formula	space group	case	method	remark	result
amorphous indium gallium zinc oxide with an atomic ratio of In:Ga:Zn = 1:1:2	-	O atom (bonded to 2 In and 1 Zn at 1.89 to 2.13 Å), quenched structure 8, no defects	HSE06 on r²SCAN geometries	such values missed their lab check; a learned potential made the glass	¹⁷O C_Q 4.09 MHz
zinc-blende GaAs	F-43m	Ga on As's site next to a vacancy of As, charge 0, spin 1/2, about C1 symmetry, nucleus: As with 4 Ga at 2.45 to 2.47 Å, 4.21 Å from the atom with the most spin	DD-PBE0 on HSE06 geometries	the sign means little, as η is near 1	⁷⁵As nuclear quadrupole coupling constant 14.7 MHz
clean Ru(0001) surface	-	band of the skeletal bend at C bonded to O and Ru (mixed with the skeletal bend at Ru bonded to C and 9 Ru; 2 modes per cell) at the reacting site after the step Ni(CO)4 → Ni(CO)3* + CO*, A_cell = 1.0 nm²	r²SCAN+rVV10	such values missed their lab check in r2SCAN+rVV10; the product may have lower forms	intensity-weighted ⟨ν̃_harm⟩ 431 1/cm
Si–N scission by HF2⁻(aq) at SiF2-NH in cyclo-SiF2NH(SiH2NH)3 (Si3N4 cluster model)	-	1 M etchant, 3 more waters treated explicitly, associative channel	LC-ωPBE-D3(BJ)/SMD//B3LYP-D4	this method missed its lab check; the change with temperature is unreliable; ωB97M-V's Si-N barriers are far below those from measured etch rates	decadic logarithm of the Eyring–Polanyi rate per bond in s⁻¹ at 80 °C with etchant at 1 mol dm⁻³ 5.9
dissociative ionization of the gas-phase tetrahydrofuran adduct WOCl4·thf by electron impact into Cl⁺, neutral WOCl3·thf and 2 electrons	-	thf: tetrahydrofuran	B2GP-PLYP-D3(BJ)//ωB97X-D3(BJ)	not checked against measurements	0 K thermochemical threshold energy 15.61 eV
zinc-blende SiGe	-	complex of phosphorus at the germanium position and interstitial oxygen, an ordered alloy, charge +1, Cs symmetry, local vibrational mode: the 6th highest of 7, in a phonon gap	DFT-r2SCAN	its lab check passed, but had no case like this	harm. freq. 266 1/cm
hydroxylated (1-102) surface of α-Al2O3, with 4.1 terminal and 4.1 bridging OH per square nanometre	-	ordered monolayer of the aminosilane C12H29NSi (O-H* + R-SiMe2(NMe2) → O-SiMe2R* + HNMe2, R = octyl), 2.05 molecules per square nanometre, with 1 in the computational cell	optB88-vdW on rev-vdW-DF2 geometries	not checked against measurements	ΔE_rxn per molecule (vs uncoated surface + gas, negative if favourable) -1.82 eV
bond scission in cyclo[CH(SiCl)CHCHCHCH]* giving (Cp)* and SiCl* on the Si-terminated (210) facet of HfSi (cell edges b < c < a)	-	-	optB88-vdW//rev-vdW-DF2	the same calculation in rev-vdW-DF2 missed its lab check; the saddle has no imaginary mode on a rigid slab	activation energy (Ea) relative to the adsorbed reactant state 0.63 eV
Pd in place of one Ir atom 0.7 Å below the stepped Ir(211) surface	-	-	rev-vdW-DF2	-	z(Pd) − z(top atoms of clean surface) -0.56 Å; off-centre displacement of the palladium atom 0.16 Å; Pd–Ir NN distance 2.68 Å; net charge on palladium (Bader partitioning) 0.02 e; maximum displacement of the host atoms 0.06 Å
amorphous In-Ga oxide (In:Ga = 2:1)	-	In atom (neighbours O at 1.99, 2.04, 2.08 and 2.14 Å; nearest metal Ga at 3.19 Å; 2.4 Å from the defect) at an O vacancy (charge +2; the missing O was bonded to 2 In and 1 Ga; nearest metals Ga at 2.1 Å, In at 2.3 Å, In at 2.4 Å, In at 3.4 Å and In at 3.6 Å)	r²SCAN ΔSCF	not checked against measurements; a learned potential made the glass; without the cell's charged background, about 0.2 eV higher per unit of positive charge	In 3d chemical shift in binding energy, referenced to the average of all In sites in the defect-free film 0.18 eV
AlN	-	complex of hafnium at the aluminum position and an aluminum vacancy defect, charge 0, spin 1, about Cs symmetry, nucleus: N with 2 Al at 1.81 Å and 1 Hf at 1.95 Å, 3.31 Å from the atom with the most spin	DD-PBE0 on HSE06 geometries	-	¹⁴N Fermi contact hyperfine constant 2.59 MHz; ¹⁴N anisotropic hyperfine constant b (A∥ = a + 2b) 1.07 MHz; CQ(¹⁴N) -1.30 MHz; atomic spin population (Voronoi partitioning) 0.045 electrons
Zr at the coincidence-lattice interface between Rh(111) and Si-terminated 3C-SiC(111)	-	solute on an Rh site 1.0 Å from the interface, one per 0.75 nm², 4:3 cell match, 30° rotation, SiC strain 0.7% and 0.7%	DFT-r2SCAN	not checked against measurements; an idealized interface, with no sites tried inside the SiC	solute binding energy relative to a substitutional site in bulk Rh, negative if bound -0.31 eV